hexagonal UCuGa (P-62m, hexagonal) by DFT-PBEsol → formation enthalpy 0.07 eV atom⁻¹
tetragonal Cd2ScPd3 (P4/mmm, tetragonal) by vdW-DF-C09 → volume per atom 16.8 Å^3/atom
tetragonal Pb2Mg2SeTe3 (P-4m2, tetragonal) by DFT-PBEsol → average electron effective mass 0.68 mₑ
C2H12Ga2N2 (P21/c) by r2SCAN+D3(BJ) → calculated band gap 5.21 eV
MnInSi (Pnma) by DFT-HSE06 → volume per atom 14.5 Å^3/atom
orthorhombic BaSrCa2Zn2N4 (Amm2, orthorhombic) by DFT-PBEsol → calculated minimum direct energy gap 0.499 eV
tetragonal potassium hexafluoroaluminate (I4/mmm, tetragonal) by G0W0+BSE → binding energy E_b of the lowest-energy direct exciton 1.706 eV, refractive index at λ = 589 nm from the Bethe–Salpeter equation 1.359; vs lab value: K3AlF6 (I41/a): refractive index = 1.377 (at 589 nm)
monoclinic CsGdSeS (P2/m, monoclinic) by SevenNet-l3i5+D3(BJ) (machine-learned potential) → formation enthalpy -1.87 eV atom⁻¹
monoclinic C20H8N2S4 (P21/c, monoclinic) by r2SCAN+rVV10 → calculated minimum direct energy gap 2.089 eV
rhombohedral PtAuPb2 (R-3m, rhombohedral) by DFT (LDA) (remark: doubtful: it includes the strain energy of another functional's geometry) → total-energy difference E − E_P-3m1 145.9 meV per atom
MoFe2Pt (I-4m2) by EAM (force field) → lowest optical-branch frequency at the BZ center (negative for an imaginary mode) 132.8 cm^-1
monoclinic MoZrVTe6 (Cm, monoclinic) by rVV10 → volume per atom 27.6 Å^3/atom
Cr3Sn (Pm-3n) by SOGGA → N(E) within ~0.2 eV of E_F 0.954 states/eV per atom, arithmetic mean of the Voigt and Reuss shear moduli 102.5 GPa, Young's modulus (Voigt–Reuss–Hill average) 266.6 GPa, elastic constant C11 381.6 GPa, elastic constant C12 143.2 GPa, elastic constant C44 92.66 GPa
Sn2H4O2SSe (Pc) by mBEEF (remark: doubtful: it includes the strain energy of another functional's geometry) → formation enthalpy -0.27 eV atom⁻¹
delafossite copper gallium oxide, +2.25% shear strain between [1-100] and [0001] by DFT-HSE06 (remark: doubtful) → hole conductivity effective mass (directional harmonic mean) 2.346 mₑ
Si3O4 (P21/c) by rVV10 → volume per atom 10.3 Å^3/atom
monoclinic La4As2SbBi (P2/m, monoclinic) by DFT-r2SCAN → volume per atom 32.8 Å^3/atom
tetragonal Ag5CoAl4 (P4/mmm, tetragonal), on the lattice of Ir5CoAl4 by DFT-PBEsol → N(E) within ~0.2 eV of E_F 0.417 states/eV per atom, degree of spin polarisation around E_F -45.24 %, highest spin moment of any atom 1.188 μ_B
triclinic MgLi2SiS2Se2 (P1, triclinic) by M06 → calculated band gap 4.61 eV
AlB2-type TiB2 (P6/mmm), +3.6% uniaxial strain along [11-20] by rSCAN → N(E) within ~0.2 eV of E_F 0.130 states/eV per atom
tetragonal LaCuAuSn2 (I-4m2, tetragonal) by vdW-DF3-opt1 → formation enthalpy -0.51 eV atom⁻¹
trigonal AgPtB (P-3m1, trigonal), -3% uniaxial strain along [11-20] by PET-OMAD-S (machine-learned potential) → strain energy E_s 2.542 meV per atom, applied uniaxial stress (σ > 0 for tension) -2.486 GPa
hexagonal FeCoPt (P63/mmc, hexagonal) by DFT-PBEsol → bulk elastic modulus 240 GPa
C5H5Br5 (P21/c), at 4 GPa by HSE06+D3(BJ) → calculated minimum direct energy gap 4.719 eV